DFT results

Q: What does MACE-MPA-0 (machine-learned potential) give for Ag5NiSn2 (Pmm2)?
A: The atomic volume is 18.3 Å³/atom.